cubic Sc<sub>2</sub>PdAg [Fm-3m]; GGA-PBEsol; mass density 6.89 g/cm3; electronic DOS g(E<sub>F</sub>) 0.79 per eV per atom
Hf2V2O9 [Cmce], temperature: 300; r²SCAN+U; maximum directional κ<sub>L</sub> at room temperature from the r2SCAN+U phonon Boltzmann transport equation 3.73 W m⁻¹ K⁻¹; average κ<sub>L</sub> at room temperature without isotope scattering (r2SCAN+U, phonon BTE) 3.24 W m⁻¹ K⁻¹; four-phonon scattering fraction for heat-carrying modes at room temperature from the Boltzmann transport equation with r2SCAN+U 14.8 %; MFP above which phonons contribute half of κ<sub>L</sub> at room temperature from the Boltzmann transport equation with r²SCAN+U 17.5 nm; r2SCAN+U phonon thermal conductivity in the a direction at room temperature from Boltzmann transport theory 3.73 W m⁻¹ K⁻¹; lattice contribution to the thermal conductivity along b at room temperature (Peierls–Boltzmann equation, r2SCAN with a Hubbard U correction) 3.20 W m⁻¹ K⁻¹
monoclinic K<sub>8</sub>Sr<sub>4</sub>Hg<sub>4</sub>BiSb<sub>3</sub>As<sub>4</sub> [Pm]; HSE06 with spin-orbit coupling; HSE06 band gap including spin-orbit coupling 0.31 eV; HSE06 spin-splitting energy ΔE at the VBM 43 meV; HSE06 valence-band-edge Rashba constant 1.74 eV Å; Rashba contribution to the spin texture at the valence band edge (HSE06) 51 %; proportion of spin along one axis at the top of the valence band (HSE06 functional) 100 %; overall single-axis fraction of the VBM spin texture (HSE06) 97 %
TlSe-type InGaTe<sub>2</sub> [I4/mcm]; r²SCAN; mass density 5.90 g/cm3; formation energy ΔE<sub>cp</sub> relative to the most competing phases 103 meV atom⁻¹; cohesive energy (E<sub>coh</sub>) 2.80 eV/atom
CHOF₃ [#36]; BSE on r²SCAN; C K-edge linear dichroism 29.20 Mb; BSE core-exciton binding energy of the first C K-edge peak 5.2 eV
orthorhombic LiTi<sub>2</sub>N<sub>3</sub> [Immm]; a learned potential, at 300 K with vibrations, on a structure that the potential relaxed and DFT didn't; V(300 K) from an ML potential including phonons 9.36 Å^3/atom
orthorhombic BeSiN2 [Pna21], (110) surface; r²SCAN (remark: may be polar); specific surface energy 2.73 J m⁻²
cubic Ra<sub>2</sub>Pb [Fm-3m], (3 3 1) surface plane; r²SCAN; electron work function 2.34 eV